Computed values

Calculations on a free-standing (011) film of 8 cation layers cut from polar orthorhombic (Pca21) Hf0.5Zr0.5O2 (polar axis c, Hf and Zr in alternate planes, at +1.5% biaxial strain, bare, faces named by its polarization as cut) with r2SCAN+rVV10 (remark: not checked against measurements; the film left that phase as it relaxed, and what it became depends on the search; the k-mesh can miss a band edge) yield an ionisation energy EI on the P+ side of 6.26 eV, an ionisation energy at the polarisation's negative face of 6.25 eV, an E_vac − E_CBM at the positive polar face of 2.00 eV, a χ (P⁻ surface) of 2.00 eV and a calculated bandgap (counting any surface states) of 4.26 eV.
Calculations on a vacuum-separated HfO₂ (101) slab containing 8 cation planes and constructed from the non-centrosymmetric orthorhombic structure (space group Pca2_1) (polar axis c, with 3 × (O replaced by NH) on each face per 36 Å² cell) with r2SCAN+rVV10 (remark: the same calculation in HSE06 missed its lab check; it may have no barrier to the lower form; sensitive to the arrangement of H; only metastable; the k-mesh can miss a band edge) yield an ionisation potential from the bulk valence band maximum at the positively polarised face of 4.97 eV and an ionization energy from the bulk VBM at the negative polar surface of 6.82 eV.